At the r2SCAN on r2SCAN+rVV10 geometries level, a surface N atom (bonded to 4 Si; 1.9 Å below the adsorbate-free surface's top heavy atom) beside intact adsorbed aniline on adsorbate-free β-Si₃N₄(101̄0) (adsorbed at an areal density of 0.76/nm²) (remark: at best metastable, as a reacted form is lower; a bond of the surface opens) shows a Bader charge on N in the ground state of -2.29 e and a Bader atomic charge q(N) in the core-hole final state, hole charge counted of -1.75 e.

According to DFT (r2SCAN), Ca on Al's site next to a vacancy of N in wurtzite AlN (P63mc) (charge 0) (remark: the vacancy's electrons may be shared out unevenly) has an average net Bader charge of 2 nitrogen atoms at a distance of 3.6 Å from the defect centre of -2.40 e.

At the r2SCAN on r2SCAN+rVV10 geometries level, an N atom (bonded to 2 H and C, and to Hf of the surface; donating an H bond to O) of intact adsorbed aniline on fluorinated monoclinic HfO2(001), with 7.6 bridging F per nm² (coverage 0.95 per nm²) (remark: one of several forms of this termination; the surface is metastable, as it has a lower form) shows a Bader charge on N in the ground state of -1.31 e, a Bader atomic charge q(N) in the core-hole final state, hole charge counted of -1.28 e and a ΔN_Bader of the adsorbate (core-hole state minus ground state, overestimates charge transfer) of 0.15.

At the r2SCAN on r2SCAN+rVV10 geometries level, a surface N atom (bonded to 2 Ta, and to C of the adsorbate; 0.7 Å above the adsorbate-free surface's top heavy atom) beside intact adsorbed CO2 on adsorbate-free cubic-phase TaN(100) with structural distortion (adsorbed at an areal density of 0.65/nm²) (remark: the thin slab distorts; the surface is metastable, as it has a lower form; a bond of the surface opens) shows a Bader charge on N in the ground state of -1.33 e and a Bader atomic charge q(N) in the core-hole final state, hole charge counted of -1.23 e.

According to DFT (r2SCAN), an N atom (bonded to 1 N at 1.34 Å and 3 Ti at 2.03 to 2.08 Å; 2.5 Å from the defect's centre; 0.4 Å into the electrode from the electrode's outer plane) at interstitial F (2.4 Å into the electrode from the electrode's outer plane) in a stack of TiN(001)/m-ZrO₂(010)/TiN(001) (+5.5 O/nm²) (remark: one small model of the interface; includes a wider rearrangement of the stack; atoms move off their sites) has a Bader charge on N in the ground state of -0.85 e.